Calculated properties

Formula; Space group; System; Method; Remark; Result
reaction Ru(EtCp)2* → Ru(cyclo[C(CHCH3)CHCHCHCH])(EtCp)* + H* on Ru(0001) precovered with 3.8 CO per nm²; -; periodic surface cell of 1.59 square nanometres; r²SCAN+rVV10//rev-vdW-DF2; the same calculation in rev-vdW-DF2 missed its lab check on clean surfaces' barriers; "transition-state energy relative to the adsorbed reactant 0.35 eV; ΔE_TS relative to the clean surface (gas-phase reference for both) -0.30 eV"
solid Ga2(C4H7O3)2(Me)4 (C4H7O3 has SMILES COC(=O)C(C)[O-]); -; molecular lattice, space group P21, primitive-cell Z = 2; rev-vdW-DF2; "this method missed its lab check on differences between like compounds; melting and decomposition are ignored; this method overstates metal-organics' vapor pressures, on average over tenfold; this functional's sublimation energies depend on the pseudopotentials"; "log10 of the vapor pressure in Pa at 25 °C -1.5; log10 of the vapor pressure in Pa at 50 °C 0.1; log10 of the vapor pressure in Pa at 100 °C 2.5; log10 of the vapor pressure in Pa at 150 °C 4.4; temperature for a sublimation pressure of 1 Torr 364 K"
aqueous [Mg(C6H4O2)(OH)(H2O)2]⁻; -; "trigonal bipyramidal, singlet, ligand bound by 2 phenolic O; ligand, in any protonation state: catecholate"; B3LYP-D4/C-PCM with 12 explicit outer waters; -; "mean interatomic distance from Mg to the ligand's phenolic O 2.036 angstrom; average Mg–OH bond length 1.981 angstrom; mean Mg–O(H2O) bond length 2.082 angstrom; n_HB donated to outer-shell waters 5; number of solute–outer water hydrogen bonds with the solute as acceptor 7"
substitutionally F-doped Zn₂SnO₄ (P₄₁₂₂) (6.25% of O sites, 3.1×10²¹ cm⁻³); -; supercell with periodic neutral dopants, first shell 3 Zn and 1 Sn, lattice vectors of the undoped host (r2SCAN), local symmetry 1, scalar-relativistic (no SOC); TASK on r²SCAN geometries; "not checked against measurements; another form is close in energy, and other methods may prefer it; the Fermi level is uncertain"; E_F − E_C 1.724 eV
dissociation of adsorbed SiH₃CH₃ into adsorbed CH₃ and SiH₃ on Si/Ti-terminated C54-TiSi₂(131) (axis setting a < b < c); -; -; RPBE//rev-vdW-DF2; not checked against measurements; reaction energy with each species adsorbed separately -0.28 eV
Tm-substituted m-phase ZrO₂ (P21/c) with a Tm cation fraction of 6.25% and a compensating O-vacancy fraction of 1.56%; -; relaxed lattice parameters and positions (zero stress), one Zr₃₀Tm₂O₆₃ SQS, no configurational averaging; r²SCAN+rVV10; "not checked against measurements; 4f levels left out"; calculated band gap E_g (counting any defect levels) 3.91 eV
zincblende gallium phosphide; F4̄3m, cubic; pair made of a tellurium substitutional on phosphorus and an oxygen substitutional on phosphorus, charge +1, spin 1/2, about C1 symmetry, nucleus: O with 3 Ga at 1.95 to 2.02 Å, part of the defect, 2.93 Å from the atom with the most spin; PBEsol on HSE06 geometries; this charge is never the stable one; "a_iso(¹⁷O) -194 MHz; anisotropic part b of the ¹⁷O hyperfine interaction (A∥ = a_iso + 2b) -5.72 MHz; ¹⁷O quadrupolar coupling constant C_Q 6.01 MHz; net spin within the atom's Voronoi cell 0.097 electrons"
(11̄02)-oriented α-Al₂O₃ with a hydroxylated surface (4.1 terminal and 4.1 bridging OH sites/nm²); -; "band of the rock of CH3 bonded to Si (the highest in wavenumber of 3 such; 3 modes per cell) at the reacting site after the step O-H* + SiMe3(NMe2) → O-SiMe3* + HNMe2, slab model with a cell area of 1.2 nm²"; PBEsol; "not checked against measurements; the product may have lower forms"; IR intensity per cell from the dynamic dipole normal to the surface 17 km/mol
non-crystalline In-Zn oxide of metal composition In:Zn = 1:2; -; "O atom (neighbours Zn at 1.94 Å (which has 4 O), Zn at 1.97 Å (4 O), Zn at 2.00 Å (4 O), In at 2.19 Å (4 O); 3.15 Å from the defect) at an O vacancy (charge 0; the missing O was bonded to 1 In and 3 Zn; nearest metals Zn at 1.6 Å, In at 1.6 Å, Zn at 2.2 Å, Zn at 2.8 Å and In at 3.3 Å)"; r²SCAN ΔSCF; "not checked against measurements; a learned potential made the glass; it may ionize in a larger cell"; oxygen 1s core-level binding energy minus its mean value in the film without defects -0.20 eV
the third transition state in the aqueous cleavage of the Si-Si bond of SiH(OH)-Si on an edge of a ten-atom cage cut from silicon and capped with H, as on a (100) face (a cluster model of silicon) by F⁻ with NH4⁺; -; "3 further explicit waters, etchant at 1 mol/L, its parts already together, associative path; at this point: H transfer"; ωB97M-V/SMD//B3LYP-D4; -; "IAO-derived charge of the silicon center 1.29 e; leaving-silicon IAO charge -0.20 e"
bixbyite yttrium oxide; -; pair made of a zirconium substitutional on yttrium and a hafnium substitutional on yttrium, charge 0, on the Y site with 6 O at 2.25 to 2.33 Å, atom: Zr with 5 O at 2.09 to 2.36 Å, part of the defect; HSE06 ΔSCF on r²SCAN geometries; such values missed their lab check, which had only other elements; Zr 3d BE shift referenced to the zirconium-on-yttrium defect with charge +1 -2.21 eV
alpha-aluminum fluoride; -; sulfur substitutional on fluorine, under the most favourable growth conditions for the dopant, Δμ_S = 0 eV and Δμ_F = -4.13 eV relative to the elemental phases; r²SCAN with HSE06 band edges; "an unsure finite-size correction; not checked against measurements"; ΔE_f(q = +3) with the Fermi energy at the VBM -6.46 eV